Calculated properties

compound  space group  case  method  remark  result
O interstitial at the Σ9 [1-10](114) symmetrical tilt boundary in bcc Mo  -  one O atom per 0.21 nm² of boundary, pulled along its normal at 0 K with the lateral lattice held, 36-site bicrystal 4.5 Å across at its narrowest with boundaries 14 Å apart  RPBE  not checked against measurements; the boundary with O rearranged before its highest stress  change in the ideal tensile strength from the clean boundary's -19.8 %
coherent rutile TiO2/GeO2 multilayer with periodic (001) stacking  -  7 and 1 cation planes in turn, stress-free, space group C2/m, the ideal rutile cell's axes a ≤ b, single domain at 0 K and fixed strain  LDA  the same calculation in r2SCAN+rVV10 missed its lab check; undoped rutile TiO2 comes out much too soft  mean static permittivity 175; static permittivity normal to the layers 161; static permittivity along a 182; static permittivity along b 182; static permittivity along c 161
Al2O3 in the amorphous state  -  one N2 molecule  rev-vdW-DF2 on r2SCAN+rVV10 geometries  not checked against measurements; a learned potential made the glass; for the intact gas, which may also react with the glass; in some cells a lower path may be missing, or the gas is partly an ion, which semilocal DFT favours, or one of the path's saddles is unconfirmed, so the barrier may be too low, or the gas only turns or shifts at the saddle  barrier to permeation (highest point of the easiest path through the glass, relative to the free gas, median over 5 cells) 5.21 eV; barrier to diffusion (highest point of the easiest path through the glass, relative to the lowest site, median over 5 cells) 4.20 eV
cubic vanadium  Im-3m  O interstitial migration  r2SCAN+rVV10 + harmonic transition-state theory on rescaled r2SCAN geometries and vibrations  the same calculation in r2SCAN missed its lab check on diffusivities; run without spin, though r2SCAN would give the crystal moments  log10 of the diffusivity in m²/s (100 °C) -24.7; log10 of the diffusivity in m²/s (400 °C) -16.7; log10 of the diffusivity in m²/s (800 °C) -13.0; activation energy of diffusion (Arrhenius slope at 400 °C) 1.33 eV; log10 of the diffusion prefactor D0 in m²/s (400 °C) -6.7
B-doped wurtzite AlN with B on 8.33% of cation sites  -  stress-free, one quasi-random Al44B4N48 cell, lowest unconstrained path found for polarization reversal in 48 formula units  r2SCAN+rVV10  not checked against measurements  switching barrier 85.0 meV per formula unit
the gas-phase oxidative addition Ru(tmm)(CO)2 + SiH4 → RuH(SiH3)(tmm)(CO)2  -  tmm: trimethylenemethane  PW6B95-D3(BJ)//ωB97X-D3(BJ)  the same calculation in ωB97M-V missed its lab check on transition metals' reaction enthalpies; a species has a lower, rearranged form; the bond is only partly broken in the product  reaction enthalpy at 298 K -91.9 kJ/mol
5-layer stack of BN in Ab Bc Ca Ab Ba stacking  -  sites lettered from the bottom, anions in capitals  LDA  not checked against measurements  spacing between the facing atomic planes of layers 1 and 2 (from the bottom) 3.226 Å; spacing between the facing atomic planes of layers 2 and 3 (from the bottom) 3.233 Å; spacing between the facing atomic planes of layers 3 and 4 (from the bottom) 3.234 Å; spacing between the facing atomic planes of layers 4 and 5 (from the bottom) 3.253 Å
gas-phase ligand exchange Ir(acac)(CO)2 + Al(CH3)3 → Ir(CH3)(CO)2 + Al(acac)(CH3)2  -  acac: acetylacetonate  transition-state theory with Eckart tunneling on PBE0-D3(BJ)//ωB97X-D3(BJ)  not checked against measurements; overstated, as the saddle lies below the reactants  log10 of the rate constant in cm³ molecule⁻¹ s⁻¹ (100 °C, high-pressure limit) -15.2; log10 of the rate constant in cm³ molecule⁻¹ s⁻¹ (200 °C, high-pressure limit) -15.2; log10 of the rate constant in cm³ molecule⁻¹ s⁻¹ (300 °C, high-pressure limit) -15.1; log10 of the rate constant in cm³ molecule⁻¹ s⁻¹ (400 °C, high-pressure limit) -15.1
OH-covered SiO2 (101) surface (α-cristobalite model) with 4.9 (Si-O)3Si-OH groups per nm²  -  etch step (*O)3SiF + HF(g) → (*O)2SiF2 + *OH (HF breaking the Si-O back bond, with a neighbouring group of the surface as the proton's relay), 1.63 nm² cell  r2SCAN+rVV10  -  Bader charge of the reacting Si atom at the transition state 3.38 e; Bader charge of the reacting F atom at the transition state -0.88 e
La,Nb-codoped polar orthorhombic HfO2 (Pca2₁) with 6.25% La and 6.25% Nb on the cation sites  -  (001) film at 0% biaxial strain, one quasi-random Hf28La2Nb2O64 cell  HSE06 on r2SCAN+rVV10 geometries  not checked against measurements  calculated band gap (counting any defect levels) 4.59 eV
oxygen vacancy in amorphous mixed In–Ga oxide, metal ratio In:Ga = 2:1  -  180-atom sample no. 7  r2SCAN + transition-state theory  a learned potential made the glass; not checked against measurements; corrected for the glass's own relaxation  log10 of the defect's diffusivity in cm²/s (charge +2, at 100 °C) -17.5; log10 of the defect's diffusivity in cm²/s (charge +2, at 200 °C) -14.1; log10 of the defect's diffusivity in cm²/s (charge +2, at 300 °C) -11.8; log10 of the defect's diffusivity in cm²/s (charge +2, at 400 °C) -10.3
oxygen interstitial (O_i) in amorphous In-Ga oxide with In:Ga = 1:2  -  at a site where it rests at charge 0 as a peroxide ion, with O bonded to Ga at 1.88 Å, Ga at 2.12 Å, and O bonded to Ga at 2.00 Å, Ga at 2.01 Å, Fermi level at the conduction band minimum, against ½O2  HSE06  a learned potential made the glass; not checked against measurements, and a related check on crystals missed; one site in one model; includes a lasting rearrangement of the glass  formation energy (charge -2) -1.94 eV
gas-phase dissociative electron attachment e⁻ + Mo(NtBu)2Me → Mo(NtBu)Me + NtBu⁻  -  -  B2GP-PLYP-D3(BJ)//ωB97X-D3(BJ)  not checked against measurements; the double hybrid and the other functionals disagree  thermochemical threshold energy at 0 K 5.10 eV
isolated neutral Kr–Ba atom pair  -  lowest electronic state found, spin-unrestricted  scalar-relativistic r2SCAN  -  net number of unpaired spins (2.8 Å apart) 0.00; net number of unpaired spins (3 Å apart) 0.00; net number of unpaired spins (3.25 Å apart) 0.00; net number of unpaired spins (3.5 Å apart) 0.00; net number of unpaired spins (3.75 Å apart) 0.00; net number of unpaired spins (4 Å apart) 0.00
parallel MoS2 bilayer at 50% of the in-plane displacement from AbA BcB to AbA CaC  -  under a vertical pressure of 2 GPa, sites lettered from the bottom, anions in capitals  optB86b-vdW  not checked against measurements; sensitive to the choice of valence shells  energy (enthalpy) relative to AbA BcB stacking 27.33 meV per unit cell; interlayer spacing between the facing atomic planes 2.944 Å
Ru in the Σ = 5 (210) symmetric tilt boundary of fcc Rh, tilt axis [001]  -  substituting for Rh, 6.19 solute atoms per nm²  PBEsol + Landauer transport  the same calculation in r2SCAN missed its lab check on pure metals' clean boundaries; may not be converged  specific resistance added to the clean boundary's 0.125 fΩ m²; specific resistance 0.442 fΩ m²; mean electron reflection probability 50.9 %; Landauer conductance per area 1.150 ×10¹⁵ S/m²
gas-phase NH2⁺ formation via e⁻ + GaH(NH2)2 → GaH(NH2) + NH2⁺ + 2e⁻  -  -  ωB97M-V//ωB97X-D3(BJ)  not checked against measurements  thermochemical threshold energy at 0 K 14.98 eV
the aqueous oxidation of the Ge-H bond of Ge(GeH3)2F-H (a cluster model of germanium) by HO2⁻  -  3 further explicit waters, etchant at 1 mol/L, multistep oxidation  ωB97M-V/SMD//B3LYP-D4  this method missed its lab check; probably too high, as this functional overestimates saddles with a long O-O bond  Gibbs energy of the second transition state relative to the separated reactants (H-O forms, Ge-H breaks, O-O breaks and H transfer, 25 °C) 108.0 kJ/mol
tetragonal copper dialuminide  I4/mcm  Mo substitutional on Cu (MoCu)  r2SCAN  not checked against measurements  solution energy (against bulk Mo and bulk Cu) 1.36 eV
rock-salt ScAs  Fm-3m  r2SCAN structure  r2SCAN + spin-orbit coupling + Boltzmann transport with a constant mean free path  not checked against measurements  transverse orbital magnetoresistance Δρ/ρ (averaged over three axes, with field times mean free path at 100 T nm) 1.2 %; transverse orbital magnetoresistance Δρ/ρ (averaged over three axes, with field times mean free path at 1000 T nm) 73 %; longitudinal orbital magnetoresistance Δρ/ρ (averaged over three axes, with field times mean free path at 100 T nm) 0.060 %; longitudinal orbital magnetoresistance Δρ/ρ (averaged over three axes, with field times mean free path at 1000 T nm) 1.2 %
an extra Na atom in amorphous CaMgSi2O6  -  charge +1, mean over cells  r2SCAN  a learned potential made the glass  Bader charge of Na (at the transition state of migration) 0.86 e; net spin moment (at the transition state of migration) 0 μB; distance from Na to its nearest atom (at the transition state of migration) 2.18 Å; strain energy of the glass (at the transition state of migration) 1.22 eV
gas-phase reaction MoH2Cp2 + Si(OH)4 → MoH2(OSi(OH)3)Cp + CpH  -  second reactant: a molecular model of a silanol, in a model with no Si-H; surface modeled: silica  r2SCAN-D4//ωB97X-D3(BJ)  not checked against measurements  reaction enthalpy at 298 K 127.8 kJ/mol
nitrogen substituting for oxygen in amorphous indium gallium zinc oxide (In:Ga:Zn = 4:2:3)  -  at an O site originally bonded to Ga at 1.85 Å, Zn at 1.87 Å, In at 2.14 Å  DD-PBE0  a learned potential made the glass; not checked against measurements, and a related check on crystals missed; a single hole may be bound too weakly; one site in one model  effective correlation energy U 0.22 eV
copper interstitial in amorphous Ta50C25N25  -  relaxed from the largest voids, mean over sites  r2SCAN  a learned potential made the glass  Bader charge of Cu (at the easiest hop's saddle) 0.09 e; Bader volume of Cu (at the easiest hop's saddle) 12.2 Å³; magnetic moment of Cu (at the easiest hop's saddle) 0.0 μB; distance from Cu to its nearest atom (at the easiest hop's saddle) 1.93 Å
amorphous TiO2 with 4.1 OH per nm²  -  reaction O-[C4H12NSi]* + Ru(EtCp)2 → O-Ru(EtCp)* + [C4H12NSi]EtCp* (Ru(EtCp)2 = bis(ethylcyclopentadienyl)ruthenium) at a full inhibitor layer of bis(dimethylamino)dimethylsilane (bound by SiMe2(NMe2)2 + H* → SiC4H12N* + C2H7N; 2.0 per nm²), 1.46 nm² cell, gas at 10 Pa  transition-state theory on optB88-vdW//r2SCAN+rVV10  not checked against measurements; one patch of a glass that a learned potential made; with estimated vibrations  log10 of the rate constant of the reaction from the adsorbed state in s⁻¹ (250 °C) -18.6
6-layer stack of H-MoTe2 in AbA BcB AbA BcB AbA BcB stacking  -  sites lettered from the bottom, anions in capitals  HSE06-D3(BJ) on r2SCAN+rVV10 geometries  not checked against measurements  electrostatic potential step (vacuum above minus below) -51.4 mV; out-of-plane 2D polarization (positive upward) -0.455 pC/m
[WOF3(OH)(H2O)] = [WO2F3(H2O)]⁻ + H⁺ in aqueous solution  -  -  ωB97M-V/SMD//B3LYP-D4 with no outer waters and a literature proton hydration energy  this method missed its lab check; the method's mean absolute error on like measurements is 4.1 log units  pKa at 25 °C -5.1; standard Gibbs energy of reaction at 25 °C -29.0 kJ/mol
B interstitial at the coincidence-site-lattice interface between NiAl(110) and Ta-terminated TaN(0001) with the WC structure  -  most stable interstitial site, one solute atom per 1.51 nm², matched at 13:20 surface cells, rotated by 16.1°, TaN strained by 1.5% and -0.6%  r2SCAN  not checked against measurements; an idealized interface, with no sites tried inside the TaN  segregation energy from an interstitial site in bulk NiAl (negative if bound) -3.33 eV
Ruddlesden-Popper Sr3Zr2O7  -  (001) film at 0% biaxial strain, space group Cmc21  PBEsol  not checked against measurements  lowest zone-center optical phonon (24-atom cell, no LO-TO splitting) 83 cm-1; highest zone-center optical phonon (24-atom cell, no LO-TO splitting) 766 cm-1
elementary step cyclo[CH(O)CH2CH2CHCHCH2CH2CH]* → cyclo[C(O)CH2CH2CHCHCH2CH2CH]* + H* on the Cu(111) surface  -  -  rev-vdW-DF2  -  C-H distance in the transition state (breaking bond) 1.45 Å; magnitude of the transition state's imaginary frequency (rigid slab) 878 cm-1; net Bader charge on the adsorbate in the transition state -0.75 e; zero-point correction to the forward barrier -0.19 eV
clean Ru(0001) surface  -  Cl atom (bonded to 3 Ru of the surface) of the adsorbed product of the step MoCl5 → MoCl4* + Cl*, coverage 0.99 per nm²  r2SCAN+rVV10  the product may have lower forms  shortest bond length Cl-Ru (to the surface) 2.45 Å; longest bond length Cl-Ru (to the surface) 2.54 Å; height above the adsorbate-free surface's top heavy atom 1.9 Å
substitutional fluorine impurity (F_O) in amorphous InGaZnO4  -  at an O site originally bonded to Ga at 1.89 Å, Zn at 2.02 Å, In at 2.18 Å  r2SCAN  a learned potential made the glass; not checked against measurements; one site in one model  reaction energy of filling the O vacancy (negative if favourable) (from ½F2, charge 0 when empty and +1 when filled, Fermi level at the conduction band minimum) -5.52 eV; reaction energy of filling the O vacancy (negative if favourable) (from ½F2, charge +2 when empty and +1 when filled, Fermi level at the conduction band minimum) -4.91 eV